DFT results

Zr2NiGe2 [C2/m] was studied in DFT (r2SCAN), where its current spin polarization P (majority minus minority) equals 0.00 %, its minimum plasma energy ħω_p over all directions equals 2.50 eV, its largest principal plasma frequency equals 2.79 eV, its ρλ product equals 24.2 10⁻¹⁶ Ω m², its product of bulk resistivity and mean free path along the most favourable axis equals 22.3 10⁻¹⁶ Ω m² and its ρλ along the worst axis equals 25.6 10⁻¹⁶ Ω m². the indium tin telluride In2SnTe [No. 122] was studied in hybrid DFT (HSE06), where its computed minimum direct band gap equals 0.32 eV. FeSiB [No. 63] was studied in DFT (r2SCAN), where its mean interband contribution to Im ε between 800 and 2500 nm equals 16.6, its spectrally averaged (700–1350 nm) volume-normalised absorption of a small nanosphere in water equals 6.3 μm² per μm³ and its spectrally averaged (400–700 nm) volume-normalised absorption of a small nanosphere in water equals 12.2 μm² per μm³. Within DFT (r2SCAN), the titanium zinc oxide Ti3ZnO [No. 221] is found to have a highest magnetic moment on any atom of 0.38 μB, a magnetization of 0.00 T, a spin polarization ratio at the Fermi energy (absolute value) of 0.00 % and an energy by which FM order is favored over the best competing order of -9 meV per magnetic atom. Within DFT (r2SCAN), Cu2CdGeTe3S [No. 8] is found to have a λ (r2SCAN, 0.05 holes/atom) of 0.191, a logarithmic average frequency of the Eliashberg function α²F(ω) from r2SCAN with 0.05 doped holes per atom of 9.8 meV, a superconducting Tc from an anisotropic r2SCAN calculation at a hole concentration of 0.05 per atom of 0.0 K and a superconducting Tc at 0.05 holes/atom (r2SCAN) of 0.0 K. the zirconium boride Zr3B4 [No. 71] was studied in DFT (r2SCAN) (remark: the magnetic order is undecided), where its highest magnetic moment on any atom equals 0.04 μB, its magnetization equals 0.03 T, its spin polarization ratio at the Fermi energy (absolute value) equals 29 % and its energy by which FM order is favored over the best competing order equals 0.0 meV per magnetic atom. Within DFT (r2SCAN), the thorium hafnium nitride ThHfN2 [No. 141] is found to have a G of 96 GPa and a modulus of elasticity of 252 GPa. the La-Mg-Ni compound La2MgNi9 [No. 160] was studied in r2SCAN+DMFT at 600 K with a fixed double counting, paramagnetic, with an assumed rate for phonons (remark: with mostly assumed scattering), where its electrical resistivity at 600 K from dynamical mean-field theory equals 97 μΩ-cm.